Computed values

formula	case	functional	remark	result
SiO₂(101) (α-cristobalite, single SiOH: 4.9 nm⁻²)	F atom (in FXe; bonded to Xe) of reacted XeF2 (split into FHOXe (with OH from the slab, with no bond to the surface) and F (on Si)), surface coverage 0.61 nm⁻²	PBEsol ΔSCF on r2SCAN+rVV10 geometries	not checked against measurements; other products may be lower	core-level F 1s binding-energy shift (relative to F bonded to Xe in gaseous XeF2) -1.71 eV
alpha-Al₂O₃	F–F complex (F_O–F_O), charge -2, atom: F with 3 Al at 1.77 to 2.31 Å, 1 F at 2.13 Å and 3 O at 2.18 to 2.27 Å, part of the defect	HSE06 ΔSCF on r2SCAN geometries	such values missed their lab check, which had only other elements	core-level F 1s binding-energy shift (relative to F on O's site at charge +1) -4.56 eV
fluorinated monoclinic HfO₂(1̄11) surface (18.3 F/nm²)	F atom (bonded to C; one of 6 alike) of intact adsorbed hexafluoroacetylacetone (enol), surface coverage 0.76 nm⁻²	PBEsol ΔSCF on r2SCAN+rVV10 geometries	not checked against measurements; the surface is metastable, as it has a lower form; a bond of the surface opens	core-level F 1s binding-energy shift (relative to F bonded to C in gaseous Hhfac, 1.34 Å from its heavy neighbour) -0.20 eV
(2×1)-reconstructed Si(100) surface with one Si–OH and one Si–H per dimer, all Si–OH on the same side of the row	F atom (in F4S, which has no bond to the surface; bonded to S; one of 2 alike) of reacted SF6 (split into F4S (with no bond to the surface) and 2 × F (on Si)), surface coverage 0.85 nm⁻²	HSE06 ΔSCF on r2SCAN+rVV10 geometries	not checked against measurements; other products may be lower; less sure, as electrons probably drifted into a level that the hole pulls down	core-level F 1s binding-energy shift (relative to F bonded to S in gaseous SF6) -2.14 eV
cassiterite (SnO₂)	Al–F complex (Al_Sn–F_O), charge 0, atom: F with 2 Sn at 2.17 Å, 1 Al at 2.25 Å and 5 O at 2.62 to 2.80 Å, part of the defect	PBEsol ΔSCF on r2SCAN geometries	such values missed their lab check, which had only other elements	core-level F 1s binding-energy shift (relative to F on O's site at charge +1) -0.79 eV
pristine C54 TiSi₂(001)	F atom (bonded to W, and to Ti of the surface; F-W 2.12 Å, F-surface Ti 2.05 Å; one of 2 alike) of intact adsorbed WF6, surface coverage 0.64 nm⁻²	PBEsol ΔSCF on r2SCAN+rVV10 geometries	not checked against measurements; the thin slab distorts; the surface is metastable, as it has a lower form; at best metastable, as a reacted form is lower	core-level F 1s binding-energy shift (relative to F bonded to W in gaseous WF6, after adding the adsorbate-free surface's work function) -5.35 eV